- Sc₄Bi₄TeSe₃ (space group I4mm): PET-MAD-S 1.6 (machine-learned potential) highest zone-centre vibration of the computed cell 245.4 cm⁻¹
- AgCNTe (space group Pnnm): PET-MAD-S 1.6 (machine-learned potential) highest zone-centre vibration of the computed cell 2150 cm⁻¹
- MgCd₅Y₃Ag₃ (space group Imm2): SevenNet-0 (machine-learned potential) highest zone-centre vibration of the computed cell 206.6 cm⁻¹, energy of mixing from Mg2YAg and Cd2YAg in the F-43m structure -0.664 meV/atom
- Ag₇AuAl₆ (space group Amm2): SevenNet-0 (machine-learned potential) highest zone-centre vibration of the computed cell 266.5 cm⁻¹
- Sn2SiSe3S (space group Cm): PET-OMAD-S (machine-learned potential) highest zone-centre vibration of the computed cell 450.2 cm⁻¹
- InAlPSb (space group Cm): r2SCAN highest zone-centre vibration of the computed cell 363.6 cm⁻¹
- Ba₃SrSn₂O₈ (space group Amm2): SevenNet-0 (machine-learned potential) highest zone-centre vibration of the computed cell 682.1 cm⁻¹, energy of mixing from Ba2SnO4 and Sr2SnO4 in the I4/mmm structure 9.211 meV/atom
- BaSrAg₂Sn₁₂ (space group I4/mmm): PET-MAD-S 1.6 (machine-learned potential) highest zone-centre vibration of the computed cell 126.2 cm⁻¹, energy of mixing from BaAgSn6 and SrAgSn6 in the P4/mmm structure 0.929 meV/atom
- Pb5STe3Se (space group Imm2): GFN1-xTB (tight binding) highest zone-centre vibration of the computed cell 254.4 cm⁻¹
- Ba₂HfZrF₁₂ (space group C222): PBEsol highest zone-centre vibration of the computed cell 560.4 cm⁻¹, energy of mixing from BaZrF6 and BaHfF6 in the Cmme structure -0.066 meV/atom, shear modulus (Hill average) 27.27 GPa, Young's modulus (Hill average) 73.13 GPa, Poisson's ratio (Hill average) 0.341, longitudinal speed of sound in a polycrystal 4.543 km/s
- Li₂H₆S₃O (space group Cm): MACE-MPA-0+D3(BJ) (machine-learned potential) highest zone-centre vibration of the computed cell 3701 cm⁻¹
- Zr3Ir (space group Pm-3n): PET-OMat-S (machine-learned potential) highest zone-centre vibration of the computed cell 249.9 cm⁻¹